Simulation summary

Q: What does the study of a defect (r²SCAN+rVV10, along one configuration coordinate) give for phosphorus at the sulfur position in cadmium zinc sulfide CdZn₃S₄ (Pmn2₁)?
A: The room-temperature linewidth of the acceptor emission band is 0.34 eV and the Huang-Rhys factor of the defect is 12.0.

Task: estimate the DFT (r2SCAN) result for a (20-25) slab of Hf₂W₃Re intermetallic (R-3m).
Answer: surface energy γ 3.39 J/m2

Task: estimate the DFT (r2SCAN) result for VNi₂Bi intermetallic (P4/nmm).
Answer: mass density 9.36 g cm⁻³, E_compound − E_competing phases 112 meV per atom, energy of cohesion 4.12 eV/atom and electronic density of states at the Fermi level N(EF) 0.60 per eV per atom

Q: What does DFT (r2SCAN) give for Mg3ZnO4 (Cm)?
A: The K0 is 130 GPa.